With r2SCAN, we obtain for Al₂Ga₅P₃Sb₄ (space group R3m) (under an applied pressure of 1.5 GPa) (remark: without LO-TO splitting) a top zone-centre optical mode of 448 1/cm.